Computed values

ZrSiO4 (space group I4_1/amd), W_Zr
functional: HSE06 hybrid DFT
minimum W–O interatomic distance in charge state -1: 2.10 angstrom
off-center displacement of W (charge state -1): 0.35 angstrom